| Formula | Symmetry | Case | Functional | Remark | Base-10 logarithm of the number of vacancies per host atom needed to bind half of the chlorine atoms at 100 °C | Base-10 logarithm of the number of vacancies per host atom needed to bind half of the chlorine atoms at 400 °C | Base-10 logarithm of the number of vacancies per host atom needed to bind half of the chlorine atoms at 800 °C |
|---|---|---|---|---|---|---|---|
| Ti2CN | #141 | Cl at a vacancy trap on the C sublattice | DFT-r2SCAN | not checked against measurements; the lowest interstitial has a host atom off its site, which may take a high barrier to reach; in the undisturbed crystal it would dissolve less, bind to vacancies much more strongly and perhaps move faster; the small cell strains the interstitial, raising its energy; the lone vacancy reconstructs, with one N atom moved from its own site to a site of C | -82.3 | -45.4 | -28.3 |